When ordered Rb0.8K0.2H (R-3m) is calculated with PBEsol, the ΔH_f is -0.19 eV per atom.